Computed values

Compound, System, Theory, Remark, Free-surface segregation energy from a substitutional site in bulk Mo (negative if bound) (solute at its most stable site on either fracture surface) [eV]
Ge atom at the Σ3 twist boundary on the (110) plane of bcc Mo, one impurity atom per 0.84 nm², r²SCAN, not checked against measurements, -1.63